First-principles data

[transition-state theory on optB88-vdW//r²SCAN+rVV10] amorphous SiO2 surface with an OH density of 4.1 nm⁻², (1-ethyl-1,4-cyclohexadiene)(ethylbenzene)ruthenium adsorbed on a full inhibitor layer of butylphosphonic acid (bound by BuPO3H2 + OH* → PC4H10O3* + H2O; 3.4 per nm²), less one molecule per cell,, supercell area 1.45 nm², p_gas = 10 Pa (remark: not checked against measurements; one patch of a glass that a learned potential made; the slab has a lower form; with estimated vibrations): log10 of the equilibrium fractional coverage by the intact molecule at 250 °C, ignoring reactions = -2.2